DFT results

Crystal & Case & Functional & Remark & Result \\
\hline
amorphous mixed oxide of indium, gallium and zinc in the atomic proportions 1:3:2 & O atom (bonded to 2 Ga and 1 Zn; 3.55 Å from the defect) at interstitial H (charge +1; as a hydroxyl; nearest metals Ga at 2.4 Å, Zn at 2.6 Å, In at 3.0 Å, Ga at 3.1 Å and Zn at 3.3 Å) & r²SCAN & not checked against measurements; a learned potential made the glass; without the cell's charged background, about 0.2 eV higher per unit of positive charge; with the core hole its sign may differ & initial-state O 1s binding-energy shift (relative to its element's mean in the defect-free film) -0.30 eV; initial-state O 1s binding-energy shift (relative to the same atom without the defect) -0.05 eV \\
Pb-substituted perovskite BaTiO$_3$ (2 Pb on Ba sites per 8 formula units) & single SQS, zero stress, space group Cm, pseudocubic a ≤ b ≤ c & PBEsol on r²SCAN+rVV10 geometries & not checked against measurements & mean Born effective charge of Pb along a 3.44 e; mean Born effective charge of Pb along b 3.44 e; mean Born effective charge of Pb along c 3.72 e; mean Born effective charge of Ba along a 2.84 e; mean Born effective charge of Ba along b 2.84 e; mean Born effective charge of Ba along c 2.84 e \\